With r2SCAN+U, we obtain for farringtonite-type cobalt orthophosphate in P21/c a field gradient Vzz (P) of -1.00 ×10²¹ V/m² and a field gradient's asymmetry (P) of 0.53.